Calculated properties

formula, space group, case, theory, formation energy in the 0 charge state with the Fermi level at the valence band maximum [eV], formation energy in the -1 charge state with the Fermi level at the valence band maximum [eV]
SrMg2Bi2, No. 164, "substitutional carbon impurity at the bismuth site, at the chemical potential limit most favorable to the defect", r2SCAN+rVV10 with HSE06 band edges, 2.91, 2.93